We ran transition-state theory on rev-vdW-DF2//r2SCAN+rVV10 on the reaction HfCpCl3 → HfCl3* + C5H5* (HfCpCl3 = trichloro(cyclopentadienyl)hafnium) at a full inhibitor layer of acetylacetone (enol) (bound by Hacac → C5H7O2* + ½ H2; 2.7 per nm²) on bare Cu(111) surface (1.48 nm² periodic slab, gas held at 10 Pa) (remark: not checked against measurements; from a constrained structure, not a true saddle; includes a rearrangement of the surface; the inhibitors move aside, over an unknown barrier; with estimated vibrations) and found that its log10 kr (reverse reaction, kr in s⁻¹) at 250 °C is -1.8.